DFT results

- cubic Al2Hf2O7 (Fd-3m, cubic): HSE06 hybrid DFT theoretical band-gap energy 4.77 eV
- rhombohedral zinc orthogermanate (R-3, rhombohedral): an optimally tuned hybrid with spin-orbit coupling theoretical band-gap energy 5.30 eV [experiment: band gap = 4.6 eV (willemite)]
- ScMnB2 (Pnma): r2SCAN meta-GGA V/N 10.7 A^3/atom
- monoclinic ordered Cs2In1.5Al0.5SiP4 (C2, monoclinic): r²SCAN+rVV10 density ρ 4.01 g/cc, decomposition energy (negative if stable) 2 meV per atom, cohesive energy 3.49 eV per atom
- (10-12) hexagonal tungsten silicide surface: r²SCAN+rVV10 surface energy per unit area 2.31 J/m2
- orthorhombic Ca2AgSi3 (Fmmm, orthorhombic): r2SCAN meta-GGA bulk modulus 68 GPa
- Ra2P (P-3m1), (01-13) surface: r²SCAN+D4 surface energy per unit area 0.31 J/m2
- Lu15TaW7TcO48 (P1): HSE06 hybrid DFT theoretical band-gap energy 3.28 eV
- monoclinic antimonic oxide (P2_1, monoclinic): HSE06 hybrid DFT theoretical band-gap energy 2.94 eV [experiment: Sb2O5 (phase not stated): band gap = 3.0 eV (anodic passive film on the metal)]
- (01-12) rhombohedral Ti7WRu6 surface (R-3, rhombohedral): r2SCAN meta-GGA surface energy per unit area 3.05 J/m2
- tetragonal SnGe2S5 (P4_12_12, tetragonal): r²SCAN+rVV10 modulus of rigidity (G) 17 GPa, Young's modulus 44 GPa
- hexagonal Ca2Ta3N6 (P6_3/mcm, hexagonal): r2SCAN meta-GGA (remark: the magnetic order is undecided) net spin moment 0.09 Bohr magnetons per atom
- tetragonal SrPbSeIF (P4/nmm, tetragonal): optB86b-vdW density ρ 6.01 g/cc, decomposition energy (negative if stable) 42 meV per atom
- RbLiO (Cmce): HSE06 hybrid DFT formation energy -1.37 eV per atom
- LaGaTe2 (P21/m), (11-2) surface: r²SCAN+rVV10 surface energy per unit area 0.61 J/m2
- elemental silicon-I: HSE06 with spin-orbit coupling where it matters, at 300 K HSE06 density-of-states hole mass mdh 0.85 m₀